Calculated properties

Crystal & System & Theory & Remark & Result \\
\hline
CuAl2-type AgIn₂ & r2SCAN structure & r2SCAN with spin–orbit coupling + Boltzmann transport with a constant mean free path & the same calculation in r2SCAN missed its lab check; the mean Hall coefficient's sign depends on the scattering that is assumed & initial slope dρ_H/dB of the ordinary Hall resistivity for B ∥ a at 295 K (negative if electron-like) 0.656 ×10⁻¹⁰ m³/C; RH (ordinary, B → 0, B ∥ c, T = 295 K, negative if electron-like) -0.529 ×10⁻¹⁰ m³/C; low-field ordinary Hall constant at 295 K, averaged over field directions (positive if hole-like) 0.261 ×10⁻¹⁰ m³/C \\
Al substituting for Cu at the coincidence interface of Al-terminated θ-CuAl2(001) with O-terminated α-quartz SiO2(0001) & one antisite atom per 1.08 nm², matched at 3:5 surface cells, rotated by 15°, SiO2 strained by 3.5% and -0.4% & DFT (r2SCAN) & this method missed its lab check; an idealized interface, with no sites tried inside the SiO2; the partner has distorted; the conductor would break within itself first; the fracture surfaces are metastable; the bare oxygen-rich face may have a lower form & antisite-induced change in W_sep per atom, Rice–Wang thermodynamic model, antisite on the CuAl₂ fracture surface (negative if embrittling) 0.14 eV; change in the work of separation per unit area for an antisite atom on the CuAl₂ fracture surface 0.02 J m-2 \\
corundum (alumina) & substitutional Nb on the Al site (Nb_{Al}), charge -1, 3 unpaired electrons, no free-carrier scattering, 1e20 defects/cm³, averaged over directions & HSE06 (partly with r2SCAN force constants) + T-matrix and Boltzmann transport & the same calculation in r2SCAN missed its lab check on dopants that give free carriers; the defect's scattering is probably a little low; leaves out scattering by the defect's spin or reorientation & κph at T = 200 K 44.0 W m-1 K-1; κph at T = 400 K 20.4 W m-1 K-1; κph at T = 600 K 14.0 W m-1 K-1 \\
free-standing single layer of 1T-SnSe₂ with one adsorbed antimony atom & - & r2SCAN+rVV10 with spin–orbit coupling & such values missed their lab check & (2+/+) double donor level above the valence band -0.18 eV; (2+/+) double donor level below the conduction band 1.25 eV; vacuum-aligned ε(+2/+1) -6.47 eV \\